- PdCo$_2$GeSi$_2$ [P4/mmm]: MS0 (remark: doubtful: it includes the strain energy of another functional's geometry) ΔE$_f$ -0.20 eV atom⁻¹
- HfSn3S6Te2 [P3m1]: DFT (LDA) (remark: doubtful: it includes the strain energy of another functional's geometry) ΔE$_f$ -0.71 eV atom⁻¹
- RhNaS$_2$ [R$\bar{3}$m]: rVV10 (remark: doubtful: it includes the strain energy of another functional's geometry) ΔE$_f$ -0.85 eV atom⁻¹
- orthorhombic yttrium nickelate: DFT-PBEsol ΔE$_f$ -2.32 eV atom⁻¹